Simulation summary

crystal; system; functional; remark; result
amorphous In-Ga-Zn-O (In:Ga:Zn = 5:1:6); O atom (neighbours In at 2.15 Å (which has 6 O), In at 2.17 Å (5 O), In at 2.22 Å (6 O), Zn at 2.34 Å (5 O)), pristine, quenched model 1, 1 eV broadening, energies calibrated against the measured ZnO peak; LAK with a full core hole on r2SCAN geometries; "such values missed their lab check; a learned potential made the glass"; "O K-edge XANES onset energy at σ = 0.25 Mb 531.09 eV; O K-edge XAS intensity-weighted average energy (IWAE, 528–548 eV) 538.02 eV; 1st peak energy in O K-XANES (of 4 peaks) 532.8 eV; photon energy of O K-edge absorption peak 2 of 4 537.7 eV; O K-edge XANES peak position (peak 3 of 4) 539.9 eV; photon energy of the 4th of 4 absorption maxima at the oxygen K edge 543.4 eV"
cubic La2O3; H(i) defect; r2SCAN with HSE06 band edges; "r2SCAN misplaces the host's 4f levels; a lower state may be missing; a charge may not be stable; the host's gap may be too narrow"; "E(+/−) - E_VBM 2.96 eV; E_CBM - E(+/−) 1.96 eV"
gas-phase ion-pair formation e⁻ + imidazole → C3H3N2⁺ (SMILES C1=CN=C[N]1) + H⁻ + e⁻; -; PBE0-D3(BJ)//ωB97X-D3(BJ); not checked against measurements; 0 K thermochemical threshold energy 13.20 eV
gas-phase dissociation Rh(acac)(C4H6) → Rh(acac) + 1,3-C4H6; acac: acetylacetonato, ligand: butadiene; PBE0-D3(BJ)//ωB97X-D3(BJ); "not checked against measurements; a ground state's spin is unsure"; BDE at 0 K 3.11 eV
gas-phase dissociative electron attachment e⁻ + HMe-amd → Me-amd + H⁻; parent molecule: N,N'-dimethylacetamidine; r2SCAN-D4//ωB97X-D3(BJ); not checked against measurements; 0 K thermochemical threshold energy 3.12 eV
2-atom copper nucleus on the surface of monolayer WSe2; unreacted adsorbed state; r2SCAN+rVV10; this method missed its lab check; energy of the heaped or upright form less the flat-lying form -0.14 eV
an isolated pair of neutral Ni and Ru atoms; lowest electronic state found, spin-unrestricted; scalar-relativistic r2SCAN; spin-contaminated, so the true ground state's may differ; "net number of unpaired spins at a separation of 1 Å 2; net number of unpaired spins at a separation of 1.1 Å 2"
amorphous InGaZnO4 generated with a cooling rate of 3 K/ps; "O atom (bonded to 3 Ga; 3.29 Å from the defect) at an O vacancy holding one H (charge -1; as H on metal; the missing O was bonded to 2 In and 1 Zn; nearest metals Zn at 1.4 Å, Ga at 1.5 Å, In at 2.4 Å, Zn at 2.9 Å and Zn at 3.5 Å)"; r2SCAN; "not checked against measurements; a learned potential made the glass; metals trap two of the electrons, and in HSE06 such forms are almost never as stable as charge +1; without the cell's charged background, about 0.2 eV higher per unit of positive charge; with the core hole its sign may differ"; "initial-state ΔBE(O 1s) vs. the O mean in the defect-free film 0.52 eV; initial-state oxygen 1s core-electron binding energy minus that of the same atom without the defect 0.18 eV"
gas-phase reaction Cr(guan)3 → Cr(guan)2 + guan; guan: N,N'-diisopropyl-2-dimethylamidoguanidinato; r2SCAN-D4//PBE0-D3(BJ); not checked against measurements; reaction enthalpy for bond cleavage at 298 K 258.1 kJ/mol
adsorbed Cu monomer on a pseudomorphic Pt double layer on Ru(0001); -; r2SCAN+rVV10; the added element's arrangement is assumed; "minimum adatom–Pt distance in the ground-state adsorption geometry 2.48 Å; had at the global-minimum site (zero at the clean surface's outermost atom) 1.91 Å; Bader charge in the ground-state adsorption site 0.41 e; absolute value of the Hirshfeld-projected spin moment on the adatom, most stable site 0.00 μ_B; energy in the hcp hollow less that in the fcc hollow 0.048 eV"
amorphous Ga-Zn oxide (Ga:Zn = 1:2); "O atom (bonded to 1 Ga and 3 Zn; 3.15 Å from the defect) at interstitial H (charge -1; as a hydroxyl; nearest metals Zn at 2.5 Å, Zn at 2.7 Å, Zn at 2.8 Å, Ga at 2.9 Å and Ga at 3.0 Å)"; r2SCAN; "not checked against measurements; a learned potential made the glass; it may ionize in a larger cell; metals trap two of the electrons, and in HSE06 such forms are almost never as stable as charge +1; without the cell's charged background, about 0.2 eV higher per unit of positive charge; with the core hole its sign may differ"; "initial-state ΔBE(O 1s) vs. the O mean in the defect-free film -0.34 eV; initial-state oxygen 1s core-electron binding energy minus that of the same atom without the defect -0.24 eV"
unmodified copper (111); ordered monolayer of the sulfonic acid C10H5F17O3S (R-SO3H → RSO3* + ½ H2, R = 1H,1H,2H,2H-perfluorodecyl), 2.6 molecules per square nanometre, with 1 in the computational cell; optB88-vdW on rev-vdW-DF2 geometries; "this kind of calculation missed its lab check; such changes were mostly too negative; noisy by about 0.05 eV"; work function shift ΔΦ on coating -0.24 eV